Formula & Case & Theory & Remark & Result \\
\hline
Zn$_{2}$SnO$_{4}$ (P$_{4122}$) with F at 1.5×10²¹ cm⁻³ on 3.12% of O sites & supercell with periodic neutral dopants, first shell 3 Zn and 1 Sn, lattice vectors of the undoped host (r2SCAN), local symmetry 1, scalar-relativistic (no SOC) & TASK on r2SCAN geometries & not checked against measurements; another form is close in energy, and other methods may prefer it & impurity scattering potential for electrons (rms matrix element times cell volume) at q = 0.81 Å⁻¹ and 1.69 eV from the conduction band edge 14 eV Å³ \\
InGaZnO4 (R3m) with Ce on 11.1% of the In sites (1.4×10²¹ cm⁻³) & crystal with Ga and Zn in separate layers, periodic array of neutral dopants, at the undoped r2SCAN lattice, no spin-orbit coupling & TASK on r2SCAN geometries & not checked against measurements; dopant states pin the Fermi level, so the carrier count is an estimate & impurity scattering potential for electrons (rms matrix element times cell volume) at q = 0.73 Å⁻¹ and 1.51 eV from the conduction band edge 39 eV Å³ \\
Re-doped InGaZnO$_{4}$ (R3m, 11.1% of Ga sites substituted, 1.4×10²¹ cm⁻³) & crystalline, Ga and Zn in distinct layers, ordered neutral dopants, lattice constants fixed at pristine r2SCAN values, dopant site symmetry m, SOC neglected & HSE06 on r2SCAN geometries & not checked against measurements; another form is close in energy, and other methods may prefer it & impurity scattering potential for electrons (rms matrix element times cell volume) at q = 0.73 Å⁻¹ and 1.51 eV from the conduction band edge 47 eV Å³ \\
heavily doped GaAs (F-43m) with 3.12% substitution of Ga by Al ([Al] = 6.9×10²⁰ cm⁻³) & non-SOC calculation, ordered array of neutral impurities, host at its undoped r2SCAN lattice constants & LAK on r2SCAN geometries & not checked against measurements & impurity scattering potential for electrons (rms matrix element times cell volume) at q = 0.96 Å⁻¹ and 0.42 eV from the conduction band edge 28 eV Å³ \\
Zn$_{2}$SnO$_{4}$ (P$_{4122}$) doped with Zr on 3.12% of the Zn sites (7.7×10²⁰ cm⁻³) & uncharged dopants in a regular array, each next to 6 oxygen atoms, r2SCAN lattice as before doping, point symmetry 2 at the dopant, SOC ignored & LAK on r2SCAN geometries & not checked against measurements; another form is close in energy, and other methods may prefer it & impurity scattering potential for electrons (rms matrix element times cell volume) at q = 0.63 Å⁻¹ and 1.11 eV from the conduction band edge 55 eV Å³ \\
InGaZnO4 (R3m) with Y on 6.25% of the In sites (7.7×10²⁰ cm⁻³) & crystal with Ga and Zn in separate layers, periodic array of neutral dopants, at the undoped r2SCAN lattice, no spin-orbit coupling & TASK on r2SCAN geometries & not checked against measurements & impurity scattering potential for electrons (rms matrix element times cell volume) at q = 0.60 Å⁻¹ and 1.09 eV from the conduction band edge 45 eV Å³ \\
chlorine-doped rutile GeO$_{2}$ (P42/mnm), 1.04% O-site substitution, 7.5×10²⁰ cm⁻³ & non-SOC calculation, ordered array of neutral impurities, host at its undoped r2SCAN lattice constants & TASK on r2SCAN geometries & not checked against measurements & impurity scattering potential for electrons (rms matrix element times cell volume) at q = 0.62 Å⁻¹ and 1.07 eV from the conduction band edge 100 eV Å³ \\